PBEsol ΔSCF on HSE06 geometries gives a C atom (bonded to 1 O at 1.57 Å and 3 Si at 1.92 to 2.00 Å; 2.0 Å from the defect's centre; 0.8 Å into the 4H-SiC from the interface at the C face (000-1) of 4H-SiC) at interstitial H (charge +1; 0.8 Å into the amorphous SiO2 from the interface at the C face (000-1) of 4H-SiC) in a stack of nitrided SiO2 on the 4H-SiC{0001} faces (remark: atoms' shifts narrowly missed their lab check; one small model of the interface; a final state kept from drawing electrons into an empty level) a defect-induced shift in the C 1s binding energy of the same atom of 0.78 eV, a C 1s core-level shift in the initial-state approximation, with respect to the same atom in the absence of the defect of 0.87 eV and a screening part of the defect-induced C 1s core-level shift (same atom, with vs. without the defect) of -0.09 eV. PBEsol ΔSCF on r²SCAN+rVV10 geometries gives a C atom (in C6H16NSi; bonded to 3 H and C; one of 4 alike) of reacted SiH3(NiPr2) (split into C6H16NSi (on O) and H (on Hf)) on bare monoclinic HfO2(-111) (coverage 0.76 per nm²) (remark: not checked against measurements; other products may be lower) a C 1s core-level shift with respect to C bound to 3 H and another C in gaseous SiH3(NiPr2) of -0.23 eV.